ScAsO4 [I-4] by PBEsol0 => theoretical E<sub>gap</sub> 7.30 eV